DFT results

* Ba2InO3Cl (P4/nmm), (100) surface, 6.3 Å film: DFT-HSE06 calculated E_gap 2.94 eV
* Y5Ir4In (P4/mmm): DFT-HSE06 calculated E_gap 0.00 eV
* FrCdP (P4/nmm): HSEsol+SOC calculated E_gap 0.64 eV
* (010) ordered Sr0.5Ca0.5O2 surface (C2/m), film thickness 7.1 Å: DFT-PBEsol calculated E_gap 1.83 eV
* Zr2W2C3 (R-3m): DFT-HSE06 calculated E_gap 0.00 eV
* Sn3Ge3Si5C (Cm): DFT-r2SCAN calculated E_gap 0.00 eV
* (100) Ba6CaMg surface (I4/mmm), film thickness 15.9 Å: HSE12s calculated E_gap 0.00 eV
* NbPt2, (110) surface slab, thickness ~10 Å, Hf replacing the outermost Nb atoms: DFT-HSE06 calculated E_gap 0.00 eV
* Sc2PAsO8 (Cmmm): vdW-DF3-opt1 calculated E_gap 0.90 eV
* Cs2Li2SiO4 (P-1): DFT-r2SCAN calculated E_gap 4.65 eV
* (0001) Ir2Pt surface (P-3m1), film thickness 6.7 Å: DFT-PBEsol calculated E_gap 0.00 eV
* ZrGeSSe3 (P1): HLE17 calculated E_gap 0.00 eV